hexagonal Ir$_{2}$Co in P-6m2
functional: r²SCAN
ΔE$_{f}$: 0.04 eV atom⁻¹

rhombohedral IrSr$_{2}$Si in R3m
functional: r2SCAN+rVV10
compression modulus: 36 GPa

orthorhombic InHg$_{2}$CuS$_{4}$ in Pmn2$_{1}$
functional: HSE
calculated minimum direct energy gap: 0.73 eV
calculated band gap with SOC: 0.72 eV

trigonal AgTe in P-3m1
functional: r2SCAN+D4
ΔE$_{f}$: 0.09 eV atom⁻¹

cubic ordered BaHf$_{0.5}$Zr$_{0.5}$O$_{3}$ in Fm-3m
functional: HSE
ΔE$_{f}$: -3.44 eV atom⁻¹

CsThCuPo3 in P21/m, (001) surface
functional: r2SCAN+rVV10
surface energy per unit area: 0.27 J/m^2

cubic Ti$_{3}$MgCN$_{3}$ in Pm-3m
functional: r²SCAN
atomic volume: 9.6 Å³/atom

arsenopyrite-type RuSbTe in P21/c
functional: r2SCAN+rVV10
atomic volume: 22.1 Å³/atom

rhombohedral ScLiTe$_{2}$ in R-3m
functional: G0W0 with spin-orbit coupling
calculated VBM–CBM gap: 1.37 eV

monoclinic ordered Mg$_{0.5}$Cd$_{0.5}$InI$_{3}$ in P2$_{1}$/m, (10-1) facet
functional: r2SCAN+rVV10
surface energy per unit area: 0.21 J/m^2

tetragonal Mn$_{7}$Si$_{2}$B$_{6}$ in I-4m2
functional: r²SCAN
ΔE$_{f}$: -0.39 eV atom⁻¹

orthorhombic Nb$_{5}$RbO$_{13}$ in Pbcm
functional: r²SCAN
elongation of the Wulff shape: 1.07
flatness of the equilibrium crystal shape: 1.33
area fraction of the dominant facet family in the Wulff shape: 33 %
average surface energy of the equilibrium crystal shape: 0.74 J/m^2
formation energy ΔE$_{f}$ for a 5 nm crystallite: -2.787 eV atom⁻¹